DFT results

RPBE on rescaled rev-vdW-DF2 geometries run on I in place of one Si atom 1.4 Å below the Si-terminated NiSi2(111) surface (remark: the same calculation in rev-vdW-DF2 missed its lab check on pure metals; metastable, as the impurity lies over 1 eV lower away from the site) finished: incorporation energy of I in place of Si (I supplied by gaseous HI minus ½ H₂, displaced atom going to crystalline Si) = 4.42 eV, energy of segregation from the corresponding site 4.6 Å deep to this site (negative if favorable) = 0.06 eV
BEEF-vdW on rescaled rev-vdW-DF2 geometries run on single aluminum atom substituted into the palladium lattice 4.5 Å beneath the (111) face (remark: the same calculation in rev-vdW-DF2 missed its lab check on pure metals) finished: E_sub (Al replacing Pd, solid Al and Pd as references) = -2.73 eV